Simulation summary

HISS gives hydrogen interstitial near the heterointerface of an amorphous Al2O3 film on amorphous InGaZnO4 (5.2 Å into the amorphous Al2O3 from interface 2, bonded to 1 O at charge +1, bonded to 1 Al at charge -1) (remark: one site in one model; one charge is only metastable; the same calculation in HSE06 missed its lab check) a (+1/0) charge transition level above the a-InGaZnO4 VBM of 6.23 eV and a (+1/-1) charge transition level above the a-InGaZnO4 VBM of 4.34 eV. HISS predicts that interstitial H near the interface of amorphous SiO2 on amorphous InGaZnO4 (1.9 Å into the amorphous InGaZnO4 from interface 2, bonded to 1 O at charge +1, bonded to 1 Zn at charge -1) (remark: one site in one model; one charge is only metastable; the glass itself may hold the carrier; the same calculation in HSE06 missed its lab check) has a (+1/-1) charge transition level above the a-InGaZnO4 VBM of 3.93 eV.